First-principles data

Calculations on [Hg(C2H8N2)2]²⁺ in aqueous solution (roughly tetrahedral, singlet, ligand bound by 4 amine N; ligand, in any protonation state: ethylenediamine) with ωB97M-V/SMD//B3LYP-D4 with no outer waters yield a lowest Wiberg bond order from Hg to the ligand's amine N of 0.20 and a highest Wiberg bond order from Hg to the ligand's amine N of 0.22.